crystal  system  functional  remark  result
substitutional N on an O site near the amorphous Al2O3/amorphous InGaZnO4 interface  at a depth of 0.6 Å in amorphous InGaZnO4 from interface 2  HISS  one site in one model; a metastable level in HSE06; includes a wider rearrangement of the stack; an unsure charge correction; its depth differs with its charge; the same calculation in HSE06 missed its lab check  ε(+5/+4) − E_VBM, a-InGaZnO4 2.23 eV
SiH3SiH2* on NbSi2(10-12) (Si-terminated) with 9.1 Cl per nm² pre-adsorbed  surface cell area 1.53 nm²  r²SCAN+rVV10//rev-vdW-DF2  the same calculation in rev-vdW-DF2 missed its lab check on clean surfaces; the surface itself rearranges; the layer rearranges into a higher form than its reference, and a lower one may exist; an adsorbed state may be short-lived; the layer has a lower arrangement that the search missed; the search may have missed a lower arrangement of the layer; may include a further rebuilding of the surface; the clean surface was searched harder than the layer  E_ads − E_ads(clean surface), positive if weaker 1.74 eV